First-principles data

crystal, symmetry, case, method, remark, result
gaseous SnCl3(dmae), -, name: trichloro(2-dimethylaminoethoxo)tin, binary-encounter-Bethe (BEB) theory on G0W0 levels//ωB97X-D3(BJ), not checked against measurements, electron-impact ionisation rate coefficient for Maxwellian electrons at kT = 2 eV 5.3e-16 m³/s; electron-impact ionisation rate coefficient for Maxwellian electrons at kT = 3 eV 5e-15 m³/s; electron-impact ionisation rate coefficient for Maxwellian electrons at kT = 5 eV 3.5e-14 m³/s; electron-impact ionisation rate coefficient for Maxwellian electrons at kT = 10 eV 1.9e-13 m³/s
GaN, "P6_3mc, No. 186", "(10-10) cleavage with Cu occupying interstitial sites on the fracture plane, wurtzite phase, Cu areal density 1.51 nm⁻², i.e. 1 per 4 in-plane primitive cells, no net charge, cleavage between atomic layers separated by 1.84 Å, mixed Ga/N termination on each side", r2SCAN+rVV10 on r2SCAN geometries, not checked against measurements, "rigid ΔW_sep per Cu atom (doped minus pure crystal) -3.52 eV; rigid-block cohesive strength estimated at the separation of maximum traction in r2SCAN 32.2 GPa; peak traction change Δσ_max/σ_max,0 relative to the pure crystal (estimated at the r²SCAN peak opening) -16.5 %"